First-principles data

Calculations on the reaction In-O + HBr → In-Br + H-O of one molecule with one In-O bond in In₂O₃ (amorphous) (one typical site: 2.24 Å bond, attacked In with 6 O neighbors, leaving O with 4 In neighbors, angles to the bond 90°, 110° and 167°) with PBE0-D3(BJ) on r²SCAN+rVV10 geometries (remark: the same calculation in r2SCAN+rVV10 missed its lab check on reaction energies; a learned potential made the glass; other bonds change too; the search is unsure in glasses with a metal; the molecule falls apart with no barrier; the energy may include a settling of the glass) yield an energy of reaction from the separated gas molecule and glass, negative when energetically favored of 0.72 eV.
With r²SCAN+rVV10, we obtain for hydroxylated bixbyite Y₂O₃(111) (3.1 bridging OH/nm²) after adsorption of 0.5 HCl/nm² (1.94 nm² slab cell) (remark: from a provisional projection) an average ICOHP of the H-O bonds for added H coordinated to 1 O of -9.36 eV and a mean H-O bond order (ICOBI) for added H bonded to 1 O of 0.82.